Computed values

* BaBiMnFeO5 (P4/nmm): r2SCAN net magnetic moment μ 0.0 Bohr magnetons per atom
* Mn18Be8AlSi27 (P4mm): r2SCAN net magnetic moment μ 0.0 Bohr magnetons per atom
* Co2FeMn (Fm-3m): OFR2 net magnetic moment μ 2.2 Bohr magnetons per atom
* Ac2O4Ra (Fd-3m): HSE06 net magnetic moment μ 0.0 Bohr magnetons per atom